First-principles data

NH2 adsorbed on Mo(110) precovered with 1.7 (CH3)3CN per nm² (1.75 nm² cell) was studied in RPBE//rev-vdW-DF2 (remark: the same calculation in rev-vdW-DF2 missed its lab check on clean surfaces; the clean surface's cell may differ in width), where its coverage-induced change in adsorption energy from the clean surface (positive if weaker) equals -0.01 eV.

Within optB88-vdW//rev-vdW-DF2, BH3 adsorbed on the (0001) face of ruthenium with an existing adlayer of 2.5 acac/nm² (1.59 nm² cell, acac: acetylacetonate) (remark: the same calculation in rev-vdW-DF2 missed its lab check on clean surfaces; the clean surface's cell may differ in width) is found to have a coverage-induced change in adsorption energy from the clean surface (positive if weaker) of 0.07 eV.